Computed values

| Compound | System | Theory | Remark | Result |
|---|---|---|---|---|
| SiO2 on the polar planes of SiC (4H polytype) | Si atom (bonded to 3 O at 1.62 to 1.67 Å and 1 Si at 2.49 Å; 1.3 Å from the defect's centre; 4.6 Å into the amorphous SiO2 from the interface at the C face (000-1) of 4H-SiC) at an O vacancy (charge 0; 4.3 Å into the amorphous SiO2 from the interface at the C face (000-1) of 4H-SiC) in a stack | PBEsol ΔSCF on HSE06 geometries | atoms' shifts narrowly missed their lab check; one small model of the interface; the frozen core made Si's shifts 12% too large in test molecules; includes this model's interface dipole | Si 2p core-level shift relative to the mean binding energy inside defect-free 4H-SiC 2.07 eV; initial-state Si 2p CLS vs. the mean line of the defect-free 4H-SiC interior 1.06 eV; final-state term of ΔBE(Si 2p) vs. avg. BE inside defect-free 4H-SiC 1.01 eV |
| monoclinic HfO2(001) on amorphous SiO2 | Si atom (bonded to 3 O at 1.62 to 1.64 Å and 1 Si at 2.42 Å; 1.4 Å from the defect's centre; 6.1 Å into the amorphous SiO2 from the interface) at an O vacancy (charge 0; 6.2 Å into the amorphous SiO2 from the interface) in a stack | r2SCAN ΔSCF on HSE06 geometries | atoms' shifts narrowly missed their lab check; one small model of the interface; the frozen core made Si's shifts 12% too large in test molecules | Si 2p chemical shift relative to the same atom in the absence of the defect -0.74 eV |